First-principles data

Calculations on a surface Zr atom (bonded to 6 O, and to Cl of the adsorbate; 1.1 Å below the adsorbate-free surface's top heavy atom; one of 2 alike) beside intact adsorbed AlCl3 on clean monoclinic ZrO₂(-111) surface (coverage 0.75 per nm²) with PBEsol ΔSCF on r2SCAN+rVV10 geometries (remark: its lab check passed, but had no case like this; at best metastable, as a reacted form is lower; less sure for a transition metal in a compound) yield a XPS chemical shift of Zr 3d5/2 from the substrate component of 0.12 eV.